Within r²SCAN, ZrSiO4 (space group I41/amd, tetragonal) is found to have a B0 of 227 GPa. In experiments on it, the bulk modulus is 227 GPa (zircon, single crystal, 298 K, assumed K' of 6.5; data considered anomalous, high-pressure X-ray diffraction).